{"compound": "KCd2P3O10", "space_group": "No. 11", "method": "r2SCAN shifted to the HSE06 gap", "real part of the refractive index for E ∥ b at 589 nm": 1.66, "RI at 589 nm (vibration direction 43° from a)": 1.66, "index of refraction at 589 nm for light polarized 26° from the c-axis": 1.67}
{"compound": "WPt6Cu", "space_group": "P4/mmm", "method": "r2SCAN", "450 nm reflectance [%]": 71, "550 nm reflectance [%]": 71, "633 nm reflectance [%]": 69, "650 nm reflectance [%]": 68}